Simulation summary

Fe3Ni5 (space group Cmmm, No. 65) | MEAM (force field) | bulk modulus 180 GPa
Mo4ReS9Te (space group Cm, No. 8) | rVV10 | magnetic moment 0.03 μB/atom
Ta2NbWSi8 (space group P2/m, No. 10), vanadium at the tantalum position (site 2 of 2), 1 in 8 | HSE (remark: doubtful: it includes the strain energy of another functional's geometry) | substitution energy 0.22 eV
ScV2B6 (space group P6/mmm), (10-10) surface, 9.1 Å film | HSEsol | density of states within about 0.2 eV of the Fermi level 0.243 states/eV per atom
Ti4CoBi2 (space group I4/mcm, No. 140) | r²SCAN (remark: doubtful: it includes the strain energy of another functional's geometry) | formation energy -0.33 eV/atom
BaCaPt (space group P4/nmm) | GGA-PBEsol (remark: doubtful) | density of states within about 0.2 eV of the Fermi level 0.477 states/eV per atom
AgP2VS6 (space group P2/c, No. 13), 2D form, 1 layer | rVV10 (remark: not the ground state) | cleavage energy 0.35 J/m2
Sr3MgCu3 (space group P21/m, No. 11), neutral strontium vacancy (6-fold site), 28-atom cell, from the pure elements | GGA-PBEsol | formation energy 1.82 eV
Ca2SnSe4 (space group Pbam, No. 55) | GGA-PBEsol | shear modulus (Hill average) 25.13 GPa | Young's modulus (Hill average) 64.53 GPa | Poisson's ratio (Hill average) 0.284 | longitudinal speed of sound in a polycrystal 4.167 km/s | transverse speed of sound in a polycrystal 2.289 km/s | elastic Debye temperature 258.2 K
TiPd2In (space group P63/mmc, No. 194), (10-10) surface plane, 7.6 Å film | r2SCAN+SOC (remark: doubtful: it includes the strain energy of another functional's geometry) | surface energy 1.67 J/m2
RbCoBiCl6 (space group P312, No. 149), (11-20) surface plane, 10.0 Å film | DFT-LDA | computed band gap 0.00 eV
La2Rh4Ga3Al (space group P-4m2, No. 115), neutral rhodium vacancy (site 3 of 3), 30-atom cell, from the pure elements | r²SCAN | formation energy 1.99 eV
SrPdAs (space group P63/mmc, No. 194), (11-20) surface plane, 6.4 Å film | r²SCAN (remark: doubtful: it includes the strain energy of another functional's geometry) | surface energy 1.07 J/m2
MgSe2 (space group C2/m, No. 12), (001) surface plane, 9.7 Å film | HISS+SOC | computed smallest direct gap 2.440 eV
Rb2LiRhH6 (space group P-3m1), (11-20) surface, 5.9 Å film | DFT-LDA | electron affinity 1.59 eV
MgCdZn2Se4 (space group Cm, No. 8), (010) surface plane, 4.1 Å film | GGA-PBEsol | surface energy 0.33 J/m2
Hf3ZrS8, Se substituting for S (next to 2 Hf and 1 Zr) in a sheet, 1 in 24 | N12-SX | ionization potential 6.93 eV
Cs3RbCd2Pb2 (space group Pm, No. 6), neutral cesium vacancy (site 3 of 3), 32-atom cell | mTASK | net spin moment of the cell 1.005 μB | largest spin moment on one atom 0.185 μB
Mn2ZnGa9 (space group P1), far pair | GGA-PBEsol | shortest distance between the two Zn atoms 4.274 Å
HfVPd3Te10 (space group P1, No. 1), neutral tellurium vacancy (site 5 of 10), 30-atom cell | HSE | density of states within about 0.4 eV of the Fermi level 0.348 states/eV per atom | spin polarisation near the Fermi level 2.75 % | net spin moment of the cell 2.664 μB | largest spin moment on one atom 1.812 μB
MgY3O (space group C2/m, No. 12) | r2SCAN-L | density of states within about 0.4 eV of the Fermi level 0.669 states/eV per atom
Ca2Cu3NiAs4 (space group P-4m2), neutral Cu vacancy (5-fold site), 30-atom cell, from the pure elements | r²SCAN | formation energy 0.20 eV
NaSrAs (space group F-43m, No. 216), (110) surface plane, 7.6 Å film | revTPSS (remark: doubtful: it includes the strain energy of another functional's geometry) | surface energy 0.55 J/m2
IrNiSe4 (space group C2/m, No. 12), neutral iridium vacancy, 36-atom cell | r2SCAN+D3(BJ) (remark: doubtful: the cell, or its vacuum, may be too small for this result) | mean outward shift of the defect site's first shell of neighbours 0.121 Å | largest shift of a host atom 0.269 Å
Sr4NiO6 (space group R-3c), neutral Sr vacancy (6-fold site), 44-atom cell | r²SCAN | mean outward shift of the defect site's first shell of neighbours 0.011 Å | largest shift of a host atom 0.131 Å
ScHfIrCu (space group F-43m) | r2SCAN+D3(BJ) | volume 16.7 Å³/atom
Nb4W2Si3Ge (space group Amm2, No. 38) | r²SCAN | density of states within about 0.4 eV of the Fermi level 0.547 states/eV per atom | shear modulus (Hill average) 126.7 GPa | Young's modulus (Hill average) 319.0 GPa | energy of mixing from Nb2WSi2 and Nb2WGe2 in the P4/mbm structure -0.026 meV/atom | Poisson's ratio (Hill average) 0.259 | longitudinal speed of sound in a polycrystal 6.367 km/s
TiNi6Ge (space group P4/mmm) | HSE | density of states within about 0.4 eV of the Fermi level 0.264 states/eV per atom
NbV2Ru6Zn3 (space group Immm, No. 71) | r²SCAN | transverse speed of sound in a polycrystal 3.000 km/s | elastic Debye temperature 419.1 K
TiNi3Si4 (space group Pmc21, No. 26) | r²SCAN | density of states within about 0.4 eV of the Fermi level 0.404 states/eV per atom
Tl2WCl4Br2 (space group C2/m, No. 12), neutral bromine vacancy, 36-atom cell, from the pure elements | PET-MAD-S 1.6 (machine-learned potential) | formation energy 2.85 eV
trirutile-type nickel antimonate, (100) surface plane, 9.3 Å film | HSE | electron affinity 6.08 eV